First-principles data

RuPtAl2 (space group Cmcm); mBEEF (remark: doubtful: it includes the strain energy of another functional's geometry); energy relative to the P4/mmm order with 67% unlike pairs: 40.51 meV/atom
MnFeGe2 (space group P4/mmm), P4/mmm order with 33% unlike pairs; RPA@PBEsol (remark: doubtful: it includes the strain energy of another functional's geometry); energy relative to the P4/mmm order with 67% unlike pairs: -7.758 meV/atom